According to SevenNet-0+D3(BJ) (machine-learned potential), GaB5N6 in No. 189 (-1.6% biaxial strain in the (11-20) plane) (remark: doubtful: it relaxed to a cell whose proportions differ from the given one's by over 8%) has a strain energy Es of 4.245 meV per atom and an avg. in-plane stress (+ = tension) of -4.182 GPa.